Computed values

Crystal	Theory	Binding energy per unit area [meV Å⁻²]	Interlayer distance d [Å]	Interface dipole Δ [eV]
vertical InSe/MoxW1−xS2 (x = 0.5) heterostructure of monolayers	r2SCAN+rVV10	14.42	3.454	0.015
vertical HgI2/GaSe heterostructure of monolayers	r2SCAN+rVV10	9.32	3.628	0.044
vertical WSe2/ZrNI heterostructure of monolayers	r2SCAN+rVV10	16.10	3.701	0.055
vertical WTeSe/PbFI heterostructure of monolayers	r2SCAN+rVV10	12.87	3.669	0.101